DFT results

CH$_{3}$CH(CH$_{2}$)OH* → CH$_{3}$CH(CH)OH* + H* on Rh(111)
functional: harmonic transition-state theory on RPBE//rev-vdW-DF2
200 °C forward rate constant, log10(k/s⁻¹): 8.0
300 °C forward rate constant, log10(k/s⁻¹): 8.8
400 °C forward rate constant, log10(k/s⁻¹): 9.4
base-10 logarithm of the per-site reverse rate constant in s⁻¹ at 300 °C and unit coverages: 7.9